With PBEsol, we obtain for KNbO3 in P4mm (+1% biaxial strain in the (110) plane) (remark: doubtful) a harmonic mean of the directional hole effective masses of 1.484 m_e.
Calculations on InAl2GaP3Sb in Imm2 with PBEsol yield a harmonic mean of the directional hole effective masses of 0.206 m_e and an E − E(Pm ordering) of -1.588 meV per atom.
With r2SCAN, we obtain for Pd6AuCu2Sn3 in Pmmm (-1.5% (010) biaxial strain) a frequency of the lowest Γ-point optical mode (negative values denote imaginary frequencies) of 55.26 cm⁻¹.
With LDA+U, we obtain for CaCu2S2 in P-3m1 a harmonic mean of the directional hole effective masses of 0.395 m_e.
With CAM-B3LYP, we obtain for Cs4Ag2AsP in Amm2 a calculated lowest direct bandgap of 4.131 eV.
With MACE-MPA-0 (machine-learned potential), we obtain for Eu3Bi2 in R-3c (remark: doubtful: it relaxed to a cell whose proportions differ from the given one's by over 8%; without LO-TO splitting) a maximum zone-center phonon frequency (no LO-TO splitting) of 114 cm⁻¹.
With HSE06, we obtain for Ti2GeAs3 in P-4m2 a density of states N(E) averaged over approximately EF ± 0.2 eV of 0.258 states/eV per atom.
With HSE06, we obtain for Ni3In in Pm-3m (under +3.6% shear between [110] and [001]) a net spin moment of 0.3 μ_B/atom.